DFT results

SnCd5SeTe5 [Pm]
functional: PET-OMat-S (machine-learned potential)
softest optical mode frequency at q = 0 (negative if unstable): -33.94 cm⁻¹

Sn5Se7 [C2/m, No. 12]
functional: PET-OMat-S (machine-learned potential)
softest optical mode frequency at q = 0 (negative if unstable): 15.24 cm⁻¹

InBN2 [P3m1]
functional: PET-MAD-S 1.6 (machine-learned potential)
softest optical mode frequency at q = 0 (negative if unstable): 183.9 cm⁻¹

Sc5Co4Si [P4/mmm]
functional: SevenNet-l3i5 (machine-learned potential)
softest optical mode frequency at q = 0 (negative if unstable): 42.87 cm⁻¹